Calculated properties

Ti2Pt9In (P4/mmm), neutral Pt vacancy (site 4 of 4), 24-atom cell / HSE / density of states N(E) averaged over approximately E_F ± 0.4 eV 0.333 states/eV per atom
Ni6PtSn (P-6m2, #187), neutral vacant Ni site (site 1 of 2), 24-atom cell / HSE (remark: doubtful: the cells may be in different spin or electronic states, so their differences needn't come from the stated change) / density of states N(E) averaged over approximately E_F ± 0.4 eV 0.322 states/eV per atom / spin polarization near the Fermi level -16.77 % / total spin magnetic moment of the cell 13.47 μ_B / maximum site-projected spin moment 0.907 μ_B
Cu9YZr2 (R-3m, #166), neutral vacant Cu site (site 3 of 3), 36-atom cell / r²SCAN (remark: doubtful: the average over energy may be far from the value at the Fermi level itself, and can even change the other way) / density of states N(E) averaged over approximately E_F ± 0.4 eV 0.657 states/eV per atom
Al6CoRh3Ru2 (I4/mmm, #139), neutral vacant Rh site (8-fold site), 24-atom cell / HSE / density of states N(E) averaged over approximately E_F ± 0.4 eV 0.180 states/eV per atom